Calculated properties

With GLLB-SC, we obtain for ZrSnSe2S2 (P-4) (+2.4% biaxial strain in the (110) plane) (remark: doubtful) a reciprocal of the direction-averaged inverse hole effective mass of 2.093 m0.
Calculations on CsKMg2BiSb (Aem2) with PBEsol yield a reciprocal of the direction-averaged inverse hole effective mass of 0.424 m0.
With rVV10, we obtain for C2As2O6S2 (C2/c) (at 6 GPa) a reciprocal of the direction-averaged inverse hole effective mass of 0.742 m0.
Calculations on PbB2O3F2 (P31m) with SCAN+rVV10 yield a reciprocal of the direction-averaged inverse hole effective mass of 1.681 m0.
Calculations on CaHfN2O8 (P-3) (on the lattice of SrHfN2O8) with PBEsol (remark: doubtful) yield a reciprocal of the direction-averaged inverse hole effective mass of 1.714 m0.
With PBEsol, we obtain for LiLu2NbO6 (P2_1/c) ((010) plane strained biaxially by +1.6%, remaining dimensions unchanged) (remark: doubtful) a reciprocal of the direction-averaged inverse hole effective mass of 2.242 m0.
Calculations on C12O12Ru4S4 (I-43m) (at 3 GPa) with GLLB-SC (remark: doubtful) yield a reciprocal of the direction-averaged inverse hole effective mass of 5.734 m0.
Calculations on 1T-HfSe2 (P-3m1) (-1.5% uniaxial strain along [0001]) with r2SCAN+D3(BJ) yield a reciprocal of the direction-averaged inverse hole effective mass of 0.495 m0, an E_strained − E_unstrained of 0.783 meV atom⁻¹ and a uniaxial normal stress (compression negative) of -0.615 GPa.
Calculations on α-boric oxide (uniaxially strained by +3% along [0001], zero transverse strain) with LDA (remark: doubtful) yield a reciprocal of the direction-averaged inverse hole effective mass of 3.652 m0.
Calculations on PbAgAsS4 (I-4) with MVS yield a reciprocal of the direction-averaged inverse hole effective mass of 0.764 m0.
Calculations on GaAlPAs (P3m1) ((0001) in-plane biaxial strain of +3%) with PBEsol+D3(BJ) yield a reciprocal of the direction-averaged inverse hole effective mass of 0.204 m0, an E_strained − E_unstrained of 20.63 meV atom⁻¹ and an average in-plane normal stress (+ tensile, − compressive) of 5.048 GPa.
Calculations on ZrSnSi2O8 (I-4) ((001) plane strained biaxially by +3%, remaining dimensions unchanged) with PBEsol (remark: doubtful) yield a reciprocal of the direction-averaged inverse hole effective mass of 1.490 m0.